Calculated properties

Compound & Symmetry & Functional & Calculated bandgap energy [eV] \\
\hline
Co$_2$P & No. 225 & DFT (r2SCAN) & 0.00 \\
Ba$_2$LaOsO$_6$ & No. 12 & DFT (r2SCAN) & 0.95 \\
AlScCa$_{2}$Se$_{5}$ & Cmc2$_{1}$ & DFT (r2SCAN) & 1.81 \\
Pb$_2$FeO$_5$ & No. 63 & hybrid DFT (HSE06) & 0.00 \\
SrS4O13 & C2/c & hybrid DFT (HSE06) & 7.05 \\
CsLiCu2Cl4 & I222 & hybrid DFT (HSE06) & 3.96 \\
BaLaFe$_2$O$_6$ & No. 123 & r2SCAN+U & 0.00 \\
PdSi$_{64}$ & No. 215 & hybrid DFT (HSE06) & 1.12 \\
La$_3$AmO$_7$ & No. 63 & hybrid DFT (HSE06) & 2.53 \\
Tl$_2$CuI$_3$ & No. 58 & r2SCAN+rVV10 & 1.79 \\
LiTlPuCl$_6$ & No. 163 & hybrid DFT (HSE06) & 1.83 \\
FeNiRh$_2$ & No. 119 & hybrid DFT (HSE06) & 0.00 \\